Calculated properties

Within r2SCAN, Ba₃Ga₄Ge₂ [C2/m, monoclinic] (-1.5% biaxial strain in the (001) plane) (remark: doubtful) is found to have a longest Ba–X distance (X = first-shell neighbor) of 3.636 Å. Within r2SCAN, BaCu₂InSe₃S [Cm, monoclinic] (-1.5% uniaxial strain along [010]) is found to have a longest Ba–X distance (X = first-shell neighbor) of 3.401 Å and an average transverse strain of 0.645 %.